Computed values

HSE06 ΔSCF on r2SCAN+rVV10 geometries gives a surface Al atom (bonded to 4 O, and to O of the adsorbate; 1.8 Å below the adsorbate-free surface's top heavy atom) beside reacted MeSO3H (split into CH3O3S (on Al) and H (on O)) on amorphous Al₂O₃ with 7.2 OH groups/nm² (surface coverage 0.90 nm⁻²) (remark: its lab check passed, but had no case like this; one small patch, and a learned potential made the glass; the surface is metastable, as it has a lower form; its calibration, in a metal, may not carry over; other products may be lower) an Al 2p3/2 binding energy (referenced to the vacuum level of the adsorbate-free surface, calibrated to one measured line) of 79.72 eV.

r2SCAN ΔSCF on r2SCAN+rVV10 geometries gives a surface Al atom (bonded to 6 Ni and 2 Al, and to N of the adsorbate; 0.4 Å above the adsorbate-free surface's top heavy atom) beside intact adsorbed Sn(NMe2)4 on clean NiAl(110) (surface coverage 1.08 nm⁻²) (remark: its lab check passed, but had no case like this; partly dissociated, with a bond stretched by over 18%; its calibration, in a metal, may not carry over) a BE(Al 2p3/2) relative to the Fermi edge with single-line experimental calibration of 72.66 eV.